Calculated properties

MgAl2 [P63/mmc] was studied in r2SCAN meta-GGA, where its states at the Fermi level equals 0.37 per eV per atom.

Within r2SCAN meta-GGA, In5 Mg8 Zn1 [No. 82] is found to have a states at the Fermi level of 0.37 per eV per atom.

CrCoPt2 [I4/mmm] was studied in r2SCAN meta-GGA, where its states at the Fermi level equals 0.87 per eV per atom.

Within r2SCAN meta-GGA, Ba2MgPd4Ga3 [P-4m2] is found to have a states at the Fermi level of 0.50 per eV per atom.

Within r2SCAN+rVV10, In2Nb3S6 [R32] is found to have a states at the Fermi level of 0.27 per eV per atom.

Within r2SCAN meta-GGA, Cd1 Cu4 Ho1 [No. 216] is found to have a states at the Fermi level of 0.43 per eV per atom.

Within r2SCAN meta-GGA, Ni5 Sc1 Sn5 Zr4 [No. 160] is found to have a states at the Fermi level of 0.30 per eV per atom.

In1 N1 Ti3 [No. 65] was studied in r2SCAN meta-GGA, where its states at the Fermi level equals 0.66 per eV per atom.

Within r2SCAN meta-GGA, Ga1 In1 Nb6 [No. 148] is found to have a states at the Fermi level of 1.26 per eV per atom.

Ni2 Pd1 Y3 [No. 123] was studied in r2SCAN meta-GGA, where its states at the Fermi level equals 0.64 per eV per atom.

Ag2 Al1 Ga6 [No. 146] was studied in r2SCAN meta-GGA, where its states at the Fermi level equals 0.33 per eV per atom.

Within r2SCAN meta-GGA, La3 Mg1 Zn8 [No. 160] is found to have a states at the Fermi level of 0.42 per eV per atom.

In2 Mg6 Sr1 [No. 123] was studied in r2SCAN meta-GGA, where its states at the Fermi level equals 0.38 per eV per atom.

Within r2SCAN meta-GGA, Ag1 Al3 La2 Pd4 [No. 115] is found to have a states at the Fermi level of 0.55 per eV per atom.

Ga6 Sn1 [No. 125] was studied in r2SCAN meta-GGA, where its states at the Fermi level equals 0.34 per eV per atom.

Within r2SCAN meta-GGA, Fe4Ni5Rh4 [I4/m] is found to have a states at the Fermi level of 0.51 per eV per atom.